Calculated properties

compound  case  functional  remark  silicon doping energy ΔE for film + SiO2 (α-cristobalite) → doped film + HfO₂ (monoclinic) [eV per Si]
freestanding (101)-oriented tetragonal HfO₂ (P42/nmc) thin film with a thickness of 6 cation layers  indexed on a 3.6 × 3.6 × 5.2 Å cell, with 2 H2O taken up on each face, doped with 1 Si for Hf per 45 Å² cell, dopants in the middle layers  r²SCAN on r²SCAN+rVV10 geometries  not checked against measurements  0.985